DFT results

PET-OMat-S (machine-learned potential) gives GaNaTe₂ (I4/mcm, #140) a V/N of 29.6 Å³ per atom.

DFT-r2SCAN predicts that SnPb₂S₂Se (Imm2, #44) ((001) biaxial strain, ε = +3%) has an energy relative to the unstrained structure of 14.82 meV per atom and an average in-plane normal stress (+ tensile, − compressive) of 2.885 GPa.

DFT-PBE predicts that Cr₂FeKO₈ (C2/m, #12) ((001) biaxial strain, ε = -1%) has a computed band gap of 0.43 eV.

DFT-PBE predicts that Be₂NaBO₃F₂ (R32, #155) has a crystal density of 2.284 g/cc, an average nearest-neighbor distance of 1.593 Å, an a of 4.428 Å and a mean distance between the sodium site and the 6 closest atoms of 2.685 Å.

SevenNet-0 (machine-learned potential) predicts that ZrFeO₃ (R3̄, #148) (remark: not the ground state) has a compression modulus of 129 GPa.

DFT-PBE predicts that L21 SnCuRh₂ ((001) biaxial strain, ε = +1.2%) has a crystal density of 10.64 g/cc, an average nearest-neighbor distance of 2.700 Å, a shortest Rh–X distance (X in the first shell) of 2.700 Å, a longest center-to-vertex distance in the Rh coordination polyhedron of 2.700 Å and a lattice strain Δd/d0 of the (001) planes of -1.584 %.

DFT-PBE gives CuAgO (Cmme, #67) a V/N of 15.7 Å³ per atom.

DFT-PBEsol gives WS₃ (Pm3̄m, #221) ((111) biaxial strain, ε = -2.4%) (remark: doubtful) a softest optical mode frequency at q = 0 (negative if unstable) of 56.94 cm-1.

Stillinger-Weber (force field) gives ordered Hg₀.₅Zn₀.₅S₀.₆₂₅Se₀.₃₇₅ (Cm, #8) a softest optical mode frequency at q = 0 (negative if unstable) of 43.20 cm-1.

DFT-PBEsol gives Hg₂AsI (R3m, #160) a computed band gap of 0.00 eV.

DFT-PBEsol gives Zn₂MgTe₃ (Imm2, #44) ((001) biaxial strain, ε = +3%) a hole effective mass (harmonic mean over directions) of 0.239 m_0, an energy relative to the unstrained structure of 8.254 meV per atom and an average in-plane normal stress (+ tensile, − compressive) of 1.442 GPa.

DFT-HSE06 gives H₄ScNF₄ (I4/mcm, #140) a computed band gap of 8.22 eV.

DFT-PBEsol predicts that Ni₃PdCo₃Fe (P4̄m2, #115) (uniaxial strain ∥ [001]: -2.4%) has a magnetic moment of 1.22 μ_B/atom.

r2SCAN+rVV10 gives ordered Zr₀.₅Hf₀.₅N (P6̄m2, #187) (same cell size and shape as ZrTiN₂) (remark: doubtful) a ⟨vF⟩ of 5.216 10⁵ m/s.

DFT-PBE gives CdZnTe2 (P3m1) a hole effective mass (harmonic mean over directions) of 0.206 m_0.

DFT-PBEsol predicts that Ti₂WNbO₈ (P2/m, #10) ((010) biaxial strain, ε = -1%) has an a of 4.704 Å, a cell length b of 2.916 Å, a lattice parameter c of 9.414 Å, a crystal density of 6.440 g/cc, an average nearest-neighbor distance of 1.956 Å and a shortest O–X distance (X in the first shell) of 1.941 Å.